With HSE06, we obtain for Cd4SSe2Te in R3m (+2% biaxial strain in the (10-10) plane, other dimensions held) a computed min. direct gap of 0.666 eV, an energy difference ΔE with respect to the unstrained lattice of 7.865 meV atom⁻¹ and an average in-plane stress (tensile positive) of 2.044 GPa. Calculations on SnInP in F-43m with GGA-PBEsol (remark: doubtful) yield a lowest optical phonon frequency at Γ (imaginary shown as negative) of -30.90 cm-1.